{"compound": "diffusion of the pair of substitutional Cl and a vacancy on Al sites in bulk CsCl-type NiAl", "method": "RPBE", "remark": "not checked against measurements", "diffusion barrier [eV]": 1.85}
{"compound": "tantalum mononitride (TaN)", "space_group": "P-6m2", "system": "Bi diffusion by exchange with a vacancy, substituting for Ta, as a complex with a vacant Ta site", "method": "optB86b-vdW on r2SCAN geometries", "remark": "not checked against measurements; a structure wasn't relaxed in its final electronic state; activation energies built on it missed their lab check", "migration energy in the (001) plane [eV]": 3.86, "upper bound on the migration barrier for three-dimensional diffusion [eV]": 4.18, "peak energy of the highest impurity–vacancy exchange step, measured from the most strongly bound impurity–vacancy pair [eV]": 1.87}
{"compound": "NbSi2", "space_group": "P6222", "system": "Pt migration by the interstitial mechanism", "method": "optB86b-vdW on r2SCAN geometries", "remark": "not checked against measurements", "energy barrier for migration parallel to [100] [eV]": 1.55, "migration barrier in all three dimensions [eV]": 1.89, "transition-state solution energy of Pt, highest saddle, vs. elemental bulk Pt [eV]": 3.77}
{"compound": "molybdenum monocarbide (MoC)", "space_group": "P-6m2", "system": "Li diffusion by exchange with a vacancy, substituting for Mo, as a complex with a vacant Mo site", "method": "optB86b-vdW on r2SCAN geometries", "remark": "not checked against measurements; activation energies built on it missed their lab check", "migration energy in the (001) plane [eV]": 2.57, "upper bound on the migration barrier for three-dimensional diffusion [eV]": 3.36, "peak energy of the highest impurity–vacancy exchange step, measured from the most strongly bound impurity–vacancy pair [eV]": 0.82}
{"compound": "tungsten semicarbide (W2C)", "space_group": "P-31m", "system": "Ta_i migration", "method": "optB86b-vdW on r2SCAN geometries", "remark": "not checked against measurements", "energy barrier for migration parallel to [001] [eV]": 1.80, "migration barrier in all three dimensions [eV]": 1.85, "transition-state solution energy of Ta, highest saddle, vs. elemental bulk Ta [eV]": 6.94, "E_int − E_min, with E_int for the true interstitial and E_min for the lowest-energy form, on a host site [eV]": 0.74, "direct interstitial hopping barrier (no intermediate substitutional configuration) [eV]": 1.11}
{"compound": "Ti2CN", "space_group": "I41/amd", "system": "Be diffusion by exchange with a vacancy, alloy with ordered site occupancy, diffusing atom at a Ti lattice site, forming a pair with a missing Ti atom", "method": "optB86b-vdW on r2SCAN geometries", "remark": "not checked against measurements; activation energies built on it missed their lab check", "migration barrier in all three dimensions [eV]": 3.48, "peak energy of the highest impurity–vacancy exchange step, measured from the most strongly bound impurity–vacancy pair [eV]": 3.48}
{"compound": "rhodium silicide (RhSi)", "space_group": "Pnma", "system": "Cd diffusion by exchange with a vacancy, Si sublattice, paired with V_Si, lattice parameters b < a < c", "method": "RPBE on r2SCAN geometries", "remark": "not checked against measurements; activation energies built on it missed their lab check", "energy barrier for migration parallel to [010] [eV]": 1.11, "upper bound on the migration barrier for three-dimensional diffusion [eV]": 2.16, "peak energy of the highest impurity–vacancy exchange step, measured from the most strongly bound impurity–vacancy pair [eV]": 0.39}
{"compound": "niobium diboride (NbB2)", "space_group": "P6/mmm", "system": "Ag_i migration", "method": "r2SCAN", "remark": "not checked against measurements; the ideal crystal is unstable in this method", "migration energy in the (001) plane [eV]": 3.93, "upper bound on the migration barrier for three-dimensional diffusion [eV]": 4.00, "transition-state solution energy of Ag, highest saddle, vs. elemental bulk Ag [eV]": 13.40, "E_int − E_min, with E_int for the true interstitial and E_min for the lowest-energy form, on a host site [eV]": 3.83, "direct interstitial hopping barrier (no intermediate substitutional configuration) [eV]": 0.10}